Calculations on orthorhombic SiS2 in No. 72 with HSE06+D3(BJ) (remark: doubtful: it includes the strain energy of another functional's geometry) yield a total-energy difference E − E_I-42d of 1.00 meV atom⁻¹.

With r²SCAN, we obtain for SrMgGaAl2 in Imm2 a formation enthalpy of -0.3 eV/atom.